When Co3PtN [Pm-3m] (-1% biaxial strain in the (001) plane) is calculated with PBEsol, the density of states N(E) averaged over approximately EF ± 0.2 eV is 1.025 states/eV per atom, the spin polarisation in the vicinity of the Fermi level is -60.87 %, the largest single-site spin moment (m_max) is 1.496 μB, the strain-induced change in total energy is 3.403 meV/atom and the mean in-plane normal stress in the tension-positive convention is -5.277 GPa.
When Nb3In [Cmcm] is calculated with PBEsol, the density of states N(E) averaged over approximately EF ± 0.2 eV is 0.704 states/eV per atom and the relative energy E_rel (reference: P4/mmm structure) is 16.89 meV/atom.